Task: estimate the rev-vdW-DF2//r²SCAN+rVV10 result for the reaction NH3(g) + H* → NH2* + H2(g) (exchange with a surface group; the two bonds swap partners) at a surface Si atom on H-saturated 4H-SiC(0001) (A = 0.98 nm² per surface cell) (remark: not checked against measurements).
Answer: activation energy from the adsorbed state 1.43 eV, saddle-point energy relative to the separated reactants 1.33 eV, energy barrier of the reverse surface reaction, from adsorbed products 1.86 eV and ΔE‡_overall, largest rise from any state to a subsequent one, desorption step included 1.43 eV

Task: estimate the DFT (r2SCAN) result for O-deficient, In-doped monoclinic ZrO2 (P21/c), 12.5% of cation sites holding In and 3.12% of O sites empty for charge neutrality (fully relaxed, single Zr28In4O62 SQS).
Answer: mean static dielectric constant at fixed strain 19.1, ε_min^S (static, smallest principal value) 16.5, intermediate principal clamped static permittivity ε^S 19.6 and greatest principal value of the static relative permittivity tensor at zero strain change 21.2